crystal; space group; system; theory; remark; result
tetragonal AuAg₂GeSe₄; No. 82; Sb-for-Ag substitution (Sb_{Ag}) (site 2 of 2), 1 in 8; optB88-vdW; -; electronic DOS in a window of about ±0.4 eV centered on the Fermi energy 0.447 states/eV per atom
Ga6Al2As7Sb; Pmm2; -; r2SCAN; -; "lattice constant a 8.108 Å; b lattice parameter 8.112 Å; lattice parameter c 5.716 Å"
tetragonal Ti₂HfIr₂CoAl₂; No. 115; -; r2SCAN; -; "lattice constant a 4.103 Å; lattice parameter c 7.039 Å; ρ_calc 10.81 g/cm³; mean NN distance 2.643 Å; average distance from Al to its 13 nearest neighbors 2.800 Å"
tetragonal FeRh₄ZnSnPb; No. 119; -; PBEsol; -; "ρ_calc 11.81 g/cm³; mean NN distance 2.689 Å; lattice constant a 5.924 Å; lattice parameter c 13.76 Å; average distance from Pb to its 12 nearest neighbors 2.806 Å; average distance from Sn to its 12 nearest neighbors 2.782 Å"
monoclinic FrAsH; No. 12; neutral Fr-site vacancy (V_{Fr}), 36-atom cell; HSE06; -; "calculated largest energy gap near the Fermi level 1.001 eV; calculated energy of the lowest unoccupied state relative to the highest occupied state 0.000 eV"
rhombohedral Mg₄NiAu₂; No. 166; -; rMS-RPBEl; doubtful: it includes the strain energy of another functional's geometry; E_f -0.43 eV atom⁻¹
TaWS₃Se; -; N-for-S substitution (N_{S}) (site 1 of 3) in a sheet, 1 in 18; r2SCAN; doubtful; work function φ 5.70 eV
Nb4W3C3N4; P3m1; Zr substituting for W (site 3 of 3), 8.33% Zr; HSE06; -; electronic DOS in a window of about ±0.4 eV centered on the Fermi energy 0.154 states/eV per atom